DFT results

Crystal  Space group  System  Functional  Remark  Result
N8 Nb1 Ti7  P6₃/mmc, hexagonal  -  r2SCAN  -  cell volume per atom 9.6 Å^3/atom
La6 O26 Sr21 (110) surface  Immm, orthorhombic  -  r2SCAN  -  electron work function 2.89 eV
Be1 Li2 Sn1 Te4  I4̄, tetragonal  -  r2SCAN+rVV10  -  net magnetic moment μ 0.00 μB/atom
Mg2 O8 W3  P6₃mc, hexagonal  temperature: 300  r2SCAN  -  c-axis phonon thermal conductivity κph at T = 300 K (Boltzmann transport equation, r²SCAN meta-GGA) 11.37 W/(m·K)
Al2 Ni1 Pd2 Zn1  Pmc2₁, orthorhombic  -  r2SCAN, for the best-conducting or the mean polarisation  above a zero of ε1 at 2.43 eV that is too damped to count  lowest plasmon resonance energy (max-conductivity or avg. polarization) 17.34 eV
Pt1 Si2  Fm3̄m, cubic  -  r2SCAN  -  incompressibility 168 GPa
Be1 Mg1 O4 Si1  Cmcm, orthorhombic  -  DD-r2SCANH  -  calculated energy band gap 9.27 eV
Ba4 Ca1 Nb2 O12 Ti1  R3m, rhombohedral  -  r2SCAN with the gap of HSE06, with independent particles  -  film extinction coefficient at 193 nm 1.39; film refractive index at 193 nm 2.23